Calculated properties

At the r2SCAN+rVV10 level, TlScSe2 (R-3m) (at 300 K) shows a 50% thermal conductivity accumulation frequency at 100 nm grain size of 92 1/cm and a 90% thermal conductivity accumulation frequency at 100 nm grain size of 236 1/cm.